tetragonal NiPd9Pt2 [P4/mmm]
functional: HSE06
calculated bandgap: 0.0 eV

rhombohedral SnAs2Se4 [R-3m]
functional: HSE06
calculated bandgap: 0.6 eV

orthorhombic ordered In1.5Ga0.5O3 [Cmc2_1]
functional: GW (G0W0 from r²SCAN)
calculated bandgap: 2.5 eV

monoclinic TlCaVBr6 [C2/c]
functional: HSE06
calculated bandgap: 1.9 eV

cubic K2LiFeCl6 [Fm-3m]
functional: HSE06
calculated bandgap: 2.9 eV

Cs2KNbPo4 [I-42m]
functional: HSE06
calculated bandgap: 1.5 eV

trigonal SrBe2As2 [P-3m1]
functional: HSE06
calculated bandgap: 1.1 eV

monoclinic Rb3Bi2ScSe6 [C2/m]
functional: HSE06
calculated bandgap: 2.2 eV

triclinic C26H18N6O12 [P-1]
functional: r²SCAN+rVV10
calculated bandgap: 2.1 eV

tetragonal Hf3CoRh2 [P4/mmm]
functional: r2SCAN
calculated bandgap: 0.0 eV

orthorhombic Bi2CuAlS5 [Cmc2_1]
functional: HSE06
calculated bandgap: 1.6 eV

Ba2YTiO6 [Fm-3m]
functional: HSE06
calculated bandgap: 0.0 eV